{"formula": "amorphous InGaZnO4", "case": "O atom (bonded to 2 In, 1 Ga and 1 Zn; to 3 In and 1 Zn without the defect; 3.80 Å from the defect) at an O vacancy holding one H (charge -1; as H on metal; the missing O was bonded to 3 In and 1 Zn; nearest metals Zn at 1.5 Å, Zn at 1.7 Å, Zn at 1.8 Å, Zn at 2.4 Å and Zn at 3.2 Å)", "xc": "r2SCAN", "remark": "such values missed their lab check; a learned potential made the glass; metals trap two of the electrons, and in HSE06 such forms are almost never as stable as charge +1; includes a lasting rearrangement of the glass", "nuclear quadrupole coupling constant C_Q of ¹⁷O [MHz]": 2.40, "ηQ": 0.30}
{"formula": "loss of a C atom from CCN* to the Al/Co-terminated CoAl(110) surface, leaving CN* + C*", "xc": "RPBE//rev-vdW-DF2", "activation energy from the adsorbed reactant [eV]": 1.41}
{"formula": "a regular As-As bond near the interface of Al2O3 on As-terminated In0.5Ga0.5As(001)", "case": "1.2 Å into the In0.5Ga0.5As from interface 1, the upper As-terminated (001) face of In0.5Ga0.5As against Al2O3", "xc": "HISS", "remark": "one site in one model; one charge is only metastable; the same calculation in HSE06 missed its lab check", "defect transition level (+2/+1) above EV of In₀.₅Ga₀.₅As [eV]": -0.19}
{"formula": "orthorhombic RhSi", "sg": "Pnma, No. 62", "case": "freestanding (010) thin film (t = 0.31 nm), 2 monolayers", "xc": "r2SCAN", "relaxed interlayer spacing d_1,2 (layers numbered from the top) [angstrom]": 1.157}
{"formula": "gaseous Ga(SiCl3)Cl2", "case": "name: dichloro(trichlorosilyl)gallium", "xc": "B2GP-PLYP-D3(BJ)//ωB97X-D3(BJ)", "remark": "not checked against measurements", "vertical ionization energy [eV]": 10.49, "IP_ad [eV]": 9.73, "vertical electron affinity (VEA) [eV]": 0.89, "adiabatic EA [eV]": 2.03, "vertical detachment energy of the anion [eV]": 3.16}
{"formula": "substitutional W on an Ga site with added H near the amorphous Al₂O₃/amorphous InGa₃Zn₂O₈ interface", "case": "6.3 angstroms inside the InGa₃Zn₂O₈ (amorphous) from interface 1", "xc": "r2SCAN", "remark": "one site in one model; includes a wider rearrangement of the stack; an unsure charge correction; not checked against measurements", "EB, positive when bound, relative to interstitial H 5.5 Å deep in amorphous InGa₃Zn₂O₈, EF = E_VBM of amorphous InGa₃Zn₂O₈ [eV]": 0.83, "binding energy (positive if bound) relative to interstitial H 5.5 Å into the amorphous InGa₃Zn₂O₈, Fermi level at the CBM of amorphous InGa₃Zn₂O₈ [eV]": 0.53}
{"formula": "isolated Zr atom on bare Si(100) with tilted surface dimers in p(2×2) order", "xc": "transition-state theory on HSE06//r2SCAN+rVV10", "remark": "the same calculation in r2SCAN+rVV10 missed its lab check on barriers; the program warned about an electronic state; assumes that the spin changes freely along the path; the prefactor is assumed, and may be tenfold off", "k_hop per path along the easiest direction (T = 25 °C) [s⁻¹]": 1.2e-19, "k_hop per path along the easiest direction (T = 100 °C) [s⁻¹]": 3.5e-13, "k_hop per path along the easiest direction (T = 250 °C) [s⁻¹]": 9e-06, "k_hop per path along the easiest direction (T = 400 °C) [s⁻¹]": 0.12}
{"formula": "fluorine substituted for oxygen at the 180° domain wall on the (112̄0) plane of LiNbO₃ (space group R3c)", "case": "Y domain wall, defect in charge state +1 at fractional (0.625, 0.875, 0.25) of the non-polar rhombohedral parent cell, 82 Å² of wall area per defect", "xc": "HSE06 on r2SCAN+rVV10 geometries", "remark": "not checked against measurements", "clean-wall barrier for an equal wall area [eV]": 0.219}
{"formula": "monoclinic ZrO2", "sg": "P21/c", "case": "F on O's site next to a vacancy of O, charge 0, spin 1/2, on the O site with 4 Zr at a mean 2.21 Å and the O site with 3 Zr at a mean 2.09 Å, about C1 symmetry, nucleus: Zr with 6 O at 2.06 to 2.26 Å, 3.34 Å from the atom with the most spin", "xc": "DD-PBE0 on HSE06 geometries", "remark": "hardly checked against measurements for such a metal; the orbital term is left out, and may be large; the isotropic part lacks core polarization", "b(⁹¹Zr) (axial hf coupling, A∥ = a + 2b) [MHz]": -4.47}
{"formula": "pristine Mo(110)", "case": "inhibitor layer of acetic acid (bound by AcOH → C2H3O* + O* + ½ H2), supercell area of 1.54 nm²", "xc": "RPBE//r2SCAN+rVV10", "remark": "r2SCAN+rVV10 missed its lab check on layers' densities and losses; the first product reacted further", "differential adsorption reaction energy per molecule, 0 → 0.7 molecules/nm² (negative = exothermic) [eV]": -2.46, "differential adsorption reaction energy per molecule, 0.7 → 1.3 molecules/nm² (negative = exothermic) [eV]": -2.43, "differential adsorption reaction energy per molecule, 1.3 → 2 molecules/nm² (negative = exothermic) [eV]": -2.41, "differential adsorption reaction energy per molecule, 2 → 2.6 molecules/nm² (negative = exothermic) [eV]": -1.81, "differential adsorption reaction energy per molecule, 2.6 → 3.3 molecules/nm² (negative = exothermic) [eV]": -1.31, "differential adsorption reaction energy per molecule, 3.3 → 3.9 molecules/nm² (negative = exothermic) [eV]": -0.82}
{"formula": "GaAs", "sg": "F4̄3m, No. 216", "case": "ordered alloy formed by replacing 1 out of every 8 Ga atoms with Zn, charge-neutral Ga₇ZnAs₈ cell with F4̄3m symmetry, sheared on the (111) plane in the [112̄] direction, remaining stresses relaxed to zero", "xc": "r2SCAN", "volumetric strain at a shear strain of 21% [%]": -0.9, "volumetric strain at a shear strain of 24.5% [%]": -1.4, "volumetric strain at a shear strain of 28% [%]": -1.8, "volumetric strain at a shear strain of 31.5% [%]": -2.3, "volumetric strain at a shear strain of 35% [%]": -2.8, "volumetric strain at a shear strain of 38.5% [%]": -3.5}
{"formula": "amorphous phase of In-Ga-Zn-O with 2:1:1 cation stoichiometry", "case": "O atom (bonded to 1 In, 1 Ga and 2 Zn; 3.34 Å from the defect) at interstitial H (charge +1; as a hydroxyl; nearest metals In at 2.6 Å, In at 2.8 Å, Ga at 2.8 Å, In at 2.9 Å and Ga at 3.1 Å)", "xc": "LAK on r2SCAN geometries", "remark": "such values missed their lab check; a learned potential made the glass", "nuclear quadrupole coupling constant C_Q of ¹⁷O [MHz]": -1.63}
{"formula": "O vacancy with 2 N in place of 2 O beside it near the interface of amorphous SiO₂ on amorphous InGaZnO₄", "case": "1.2 angstroms inside the InGaZnO₄ (amorphous) from interface 2", "xc": "HISS", "remark": "one site in one model; one charge is only metastable; the glass itself may hold the carrier; the same calculation in HSE06 missed its lab check", "0/-1 trap level above the valence band edge of amorphous InGaZnO₄ [eV]": 4.13}
{"formula": "gas-phase reaction InMe2(OtBu) → InMe2 + OtBu", "xc": "a collision-limit estimate on ωB97M-V//PBE0-D3(BJ)", "remark": "not checked against measurements", "log10 k∞ (s⁻¹), upper bound, 200 °C": -17.9, "log10 k∞ (s⁻¹), upper bound, 300 °C": -11.4, "log10 k∞ (s⁻¹), upper bound, 400 °C": -6.8}
{"formula": "single Zr atom on free-standing graphene with a six-atom vacancy (one ring removed) whose 6 edge atoms are substituted by O", "xc": "rev-vdW-DF2 on r2SCAN+rVV10 geometries", "remark": "the same calculation in r2SCAN+rVV10 missed its lab check; a lower state that displaces an atom of the sheet isn't counted", "binding energy at the most stable site, relative to the free atom (positive = bound) [eV]": 5.38, "energy of the most strongly bound site measured from the adatom state on the pristine sheet [eV]": -3.23}
{"formula": "rhombohedral CaSi₂", "sg": "R3̄m, No. 166", "case": "Ca randomly substituted for Si, 6.1 defects per 100 lattice sites, i.e. 9% of the Si sublattice", "xc": "PBEsol", "remark": "the lattice partly rebuilt itself on relaxing; a cell changed shape, which a film might not allow", "r.m.s. atomic displacement √⟨u²⟩ relative to the lattice sites [angstrom]": 0.58, "largest principal strain against the perfect crystal at equal volume (in any cell, uncertain by up to 2 points) [%]": 3.5}
{"formula": "pristine Ru(0001)", "case": "reaction Hf(MeCp)2Me(OMe) → Hf(MeCp)2(OMe)* + Me* (Hf(MeCp)2Me(OMe) = methoxo(methyl)bis(methylcyclopentadienyl)hafnium) at a full inhibitor layer of acetic acid (bound by AcOH → C2H3O2* + ½ H2; 7.6 per nm²), surface cell area 1.57 nm², p = 10 Pa", "xc": "transition-state theory on optB88-vdW//r2SCAN+rVV10", "remark": "not checked against measurements; a surface atom is drawn up, over an unknown barrier; from a constrained structure, not a true saddle; with estimated vibrations", "log10[k(250 °C)/s⁻¹] for the adsorbed precursor state reacting": -38.4}
{"formula": "gas-phase ion-pair formation e⁻ + NEtMe → MeN=CH2⁺ + CH3⁻ + e⁻", "case": "parent molecule: ethylmethylaminyl radical", "xc": "PBE0-D3(BJ)//ωB97X-D3(BJ)", "remark": "not checked against measurements", "thermochemical threshold at 0 K [eV]": 10.08}
{"formula": "CuAu-ordered Ga₀.₅Al₀.₅As", "sg": "P4̄m2, No. 115", "case": "boron at an interstitial site, ordered alloy", "xc": "r2SCAN", "dNN(B–Ga) at q = +1 [angstrom]": 1.97, "dNN(B–As) at q = -1 [angstrom]": 1.95}
{"formula": "Ga₂O₃ in the amorphous state", "case": "Ga atom (bonded to 5 O; to 4 O without the defect; 3.95 Å from the defect) at an O vacancy (charge 0; the missing O was bonded to 3 Ga; nearest metals Ga at 1.5 Å, Ga at 1.7 Å, Ga at 2.2 Å, Ga at 3.3 Å and Ga at 3.5 Å)", "xc": "LAK on r2SCAN geometries", "remark": "such values missed their lab check; a learned potential made the glass", "gallium-71 quadrupolar coupling C_Q [MHz]": 10.9}
{"formula": "extra Ca atom in hydrogenated amorphous silicon carbide (SiC:H) with 42% H", "case": "EF at midgap", "xc": "HSE06 on r2SCAN geometries", "remark": "not checked against measurements; the glass is a bond-switching model; no lower charge was tried", "lowest-energy charge state [e]": 0.00}
{"formula": "vacancy on an inner site of N in free-standing monolayer WSi2N4", "xc": "dielectric-dependent range-separated hybrid r2SCAN", "remark": "such values missed their lab check", "(0/+1) charge transition level above the VBM [eV]": 1.27, "(0/+1) charge transition level below the CBM [eV]": 1.99, "absolute (+1/0) transition level (vacuum level = 0) [eV]": -4.53, "(−1/0) charge transition level above the VBM [eV]": 2.01, "(−1/0) charge transition level below the CBM [eV]": 1.25, "absolute (0/-1) transition level (vacuum level = 0) [eV]": -3.78}
{"formula": "Dy-substituted AlN in the rocksalt structure (Dy cation-site fraction 8.33%)", "case": "zero pressure, one Al₄₄Dy₄N₄₈ SQS", "xc": "LDA", "remark": "not checked against measurements", "lattice parameter a [angstrom]": 4.109}
{"formula": "amorphous TiO₂ with 4.1 OH per 100 Å² of surface", "case": "MoCl5 adsorbed on a full inhibitor layer of 3-hexyne (bound by hexyne + H* → C6H11*; 2.7 per nm²), less one molecule per cell,, supercell area of 1.46 nm²", "xc": "transition-state theory on r2SCAN+rVV10", "remark": "not checked against measurements; one patch of a glass that a learned potential made; with estimated vibrations", "molecular desorption activation energy from the local Arrhenius slope at 400 °C [eV]": 1.44, "log10 of the pre-exponential for desorption of the adsorbed molecule without reaction, in s⁻¹, at 400 °C": 17.1, "log10(k_des/s⁻¹) for molecular desorption at 250 °C": 3.1, "log10(k_des/s⁻¹) for molecular desorption at 400 °C": 6.3, "log10(k_des/s⁻¹) for molecular desorption at 550 °C": 8.2}
{"formula": "polar orthorhombic (Pca21) ZrO2 with uncompensated vacancies on 1.56% of the O sites", "case": "(111) film at -2% biaxial strain, Zr32O63 cell", "xc": "r2SCAN+rVV10", "mean Zr charge state from Bader partitioning, positive for electron loss [e]": 2.65, "mean O charge state from Bader partitioning, positive for electron loss [e]": -1.34}
{"formula": "amorphous HfO2 on amorphous SiO2", "case": "O atom (bonded to 1 Si at 1.64 Å and 2 Hf at 2.19 to 2.22 Å; 4.5 Å from the defect's centre; 0.9 Å into the amorphous HfO2 from the interface) at an O vacancy (charge 0; 3.1 Å into the amorphous SiO2 from the interface) in a stack", "xc": "HSE06 ΔSCF", "remark": "atoms' shifts narrowly missed their lab check; one small model of the interface", "oxygen 1s binding energy minus its average over the interior of the amorphous HfO₂ lacking the defect [eV]": 0.88}
{"formula": "180° domain wall on the (101̄0) plane in wurtzite Al₀.₈₇₀Sc₀.₁₃₀N", "case": "IDB*-type inversion domain wall (zigzag), one random occupation of a 216-site cell", "xc": "r2SCAN on r2SCAN+rVV10 geometries", "remark": "not checked against measurements", "γDW [mJ/m²]": 200, "average barrier to domain-wall displacement by one step with the wall constrained to stay planar [mJ/m²]": 504}
{"formula": "clean RuAl(110)", "case": "C atom (in C4F3; bonded to C, and to 2 Ru and Al of the surface) of reacted hexafluorobutadiene (split into 3 × F (on Al and Ru) and C4F3 (on Al and Ru)), θ = 1.00 nm⁻²", "xc": "PBEsol ΔSCF on r2SCAN+rVV10 geometries", "remark": "its lab check passed, but had no case like this; other products may be lower", "EB(C 1s) (EF = 0, calibrated to one experimental line) [eV]": 283.55}
{"formula": "gaseous Ru3(CO)12 in the saturated vapor over solid Ru3(CO)12", "case": "molecular crystal, space group P21/c, 4 formula units per primitive cell", "xc": "PBE0-D4//rev-vdW-DF2", "remark": "the same calculation in rev-vdW-DF2 missed its lab check on differences between like compounds; melting and decomposition are ignored; this method overstates metal-organics' vapor pressures, on average over tenfold", "gas-phase mole fraction at the 1 Torr saturation temperature": 1}
{"formula": "reactant complex of the gas-phase oxidative addition RhCp + HCl → RhHCpCl", "case": "triplet state", "xc": "PW6B95-D3(BJ)//ωB97X-D3(BJ)", "remark": "not checked against measurements", "H(298 K) − ΣH(free reactants, 298 K) [kJ mol⁻¹]": -45.2}
{"formula": "the intermediate in the aqueous cleavage of the As-O bond of As(OH)2-OAs(OH)2 (a cluster model of the native oxide of a III-V compound of As) by water", "case": "3 further explicit waters, in pure water, associative path; at this point: adduct", "xc": "B3LYP-D4/C-PCM", "As-O bond distance (bond to the leaving group) [angstrom]": 2.343}
{"formula": "InGaZnO₄ (space group R3m) doped with 3.1×10²¹ cm⁻³ Ti on 25% of the Zn sites", "case": "crystalline, Ga and Zn in distinct layers, ordered neutral dopants, lattice constants fixed at pristine r2SCAN values, SOC neglected", "xc": "r2SCAN", "remark": "not checked against measurements; dopant states pin the Fermi level, so the carrier count is an estimate", "Fermi level position above the conduction band edge of the undoped host in the rigid-band approximation (RBA) at the same electron count [eV]": 1.837, "rigid-band DOS at EF of the host at the same n-type carrier concentration [per eV per cm³]": 3e+21}